Calculated properties

hydroxylated wurtzite ZnO(0001) (5.6 bridging OH/nm²), Zn atom (in C2H5Zn; bonded to C, and to 2 O of the surface) of reacted ZnEt2 (split into C2H5Zn (on O) and C2H5 (on Zn)), adsorbed at a surface density of 0.92 × 10¹⁴ per cm² by HSE06 ΔSCF on r2SCAN+rVV10 geometries (remark: not checked against measurements; the slab has an unscreened polarization field; other products may be lower) -> chemical shift of the Zn 2p3/2 binding energy relative to Zn bonded to 2 C in gaseous ZnEt2 -3.60 eV